NbTaP2 in Pmm2, -1.5% equibiaxial strain in (010) by r2SCAN meta-GGA -> volume 15.6 Å³/atom
Be2MgAs2 in P-3m1 by DFT-LDA -> elastic constant C33 166.7 GPa, elastic constant C44 31.83 GPa, Poisson's ratio (Hill average) 0.253, longitudinal speed of sound in a polycrystal 6.034 km/s, transverse speed of sound in a polycrystal 3.468 km/s, elastic Debye temperature 461.6 K
Ti5Hf2N7 in Immm, -2.4% equibiaxial strain in (001) by DFT (PBEsol) -> volume 9.6 Å³/atom
MnCdTe2 in P4/mmm by SevenNet-l3i5 (machine-learned potential) (remark: not the ground state) -> formation energy -0.17 eV/atom